{"compound": "Mo₂Nb₂RhTa", "space_group": "I4mm", "method": "PET-OMAD-S (machine-learned potential)", "wavenumber of the lowest-lying optical phonon at the Brillouin zone centre (negative if imaginary) [cm^-1]": 72.13}
{"compound": "AcO₆ScTe", "space_group": "P312", "system": "+2% [0001] uniaxial strain, lateral dimensions fixed", "method": "PBEsol+D3(BJ)", "E_strained − E_unstrained [meV per atom]": 2.694, "axial stress under uniaxial loading (tensile positive) [GPa]": 2.993}
{"compound": "Ga₄NP₂Sb", "space_group": "Pmm2", "method": "PBEsol", "formation energy from the elements [eV/atom]": -0.13}
{"compound": "Sr3PBr3", "space_group": "Pm-3m", "method": "HSE06", "calculated Eg (direct) [eV]": 2.321}
{"compound": "AlIn₄N₂Sb₃", "space_group": "R3m", "method": "LDA", "V/N [Å³ per atom]": 24.3}
{"compound": "B₄MoTa₂Zr", "space_group": "Pmm2", "method": "r2SCAN", "calculated VBM–CBM gap [eV]": 0.00}
{"compound": "InIrNiSc", "space_group": "F4̄3m", "method": "BLYP", "N(E) within ~0.2 eV of EF [states/eV per atom]": 0.650, "average Fermi velocity [10⁵ m/s]": 4.436}
{"compound": "S₃SnTaTe", "space_group": "P3m1", "method": "HSE06+D3(BJ)", "remark": "without LO-TO splitting", "highest optical phonon frequency at Γ [cm^-1]": 404}
{"compound": "PbTiO3", "space_group": "P21/m", "method": "DD-PBE0+SOC", "calculated Eg (direct) [eV]": 4.191}
{"compound": "As₄CuZr₂", "space_group": "P4̄m2", "system": "-1.5% (001) biaxial strain", "method": "r²SCAN+SOC", "N(E) within ~0.2 eV of EF [states/eV per atom]": 0.205, "E_strained − E_unstrained [meV per atom]": 5.010, "⟨σ∥⟩ (tension positive) [GPa]": -2.873}
{"compound": "MgZnHgCl6", "space_group": "Cm", "method": "HSE06+D3(BJ)", "calculated VBM–CBM gap [eV]": 4.00}
{"compound": "GeInTe₂", "space_group": "R3̄m", "system": "(0001) plane strained biaxially by +3%, remaining dimensions unchanged", "method": "PBEsol", "N(E) within ~0.2 eV of EF [states/eV per atom]": 0.459, "average Fermi velocity [10⁵ m/s]": 7.088, "intraband plasma frequency ωp (isotropic average) [eV]": 5.176, "in-plane Drude plasma frequency [eV]": 5.038, "intraband plasma energy for polarisation parallel to the c axis [eV]": 5.443, "direction-averaged ρλ [10⁻¹⁶ Ω m²]": 14.95}
{"compound": "Br₅Rb₂STa", "space_group": "I4mm", "method": "PET-OMAD-S (machine-learned potential)", "remark": "without LO-TO splitting", "highest optical phonon frequency at Γ [cm^-1]": 461}
{"compound": "ordered Sn₀.₁₂₅Ge₀.₂₅Si₀.₆₂₅", "space_group": "Pmm2", "method": "r2SCAN", "wavenumber of the lowest-lying optical phonon at the Brillouin zone centre (negative if imaginary) [cm^-1]": 74.64}
{"compound": "tetragonal zircon BiO₄V", "system": "-1.6% (001) biaxial strain", "method": "r2SCAN", "wavenumber of the lowest-lying optical phonon at the Brillouin zone centre (negative if imaginary) [cm^-1]": 43.96, "mean electronic dielectric constant ε∞": 5.463, "long-wavelength index of refraction (isotropic average)": 2.337, "optical anisotropy Δn (ne − no)": 0.314, "experimental value": "unstrained BiO4V (phase not stated): refractive index 2.45 (single crystal, at 670 nm, mean refractive index)"}
{"compound": "AuLi₂PSe₄", "space_group": "I4̄2m", "method": "HSEsol", "hole conductivity effective mass (directional harmonic mean) [m₀]": 0.947}